{"formula": "3C-SiC", "sg": "F-43m", "case": "W on Si's site, 3C polytype, charge +1, spin 1/2, about D2d symmetry, nucleus: Si with 4 C at 1.88 to 1.89 Å, 5.34 Å from the atom with the most spin, mean of 8 alike", "xc": "r2SCAN on HSE06 geometries", "remark": "the isotropic part lacks core polarization", "isotropic ²⁹Si hyperfine coupling a [MHz]": -2.10, "axial ²⁹Si hyperfine coupling b (A∥ = a + 2b) [MHz]": -0.10}
{"formula": "diamond cubic Si", "sg": "Fd3̄m", "case": "substitutional W (W_Si), charge -1, spin 1/2, about D2d symmetry, nucleus: Si with 4 Si at 2.35 to 2.36 Å, 7.71 Å from the atom with the most spin, mean of 4 alike", "xc": "DD-PBE0 on HSE06 geometries", "remark": "the isotropic part lacks core polarization", "isotropic ²⁹Si hyperfine coupling a [MHz]": -3.09, "axial ²⁹Si hyperfine coupling b (A∥ = a + 2b) [MHz]": -0.18}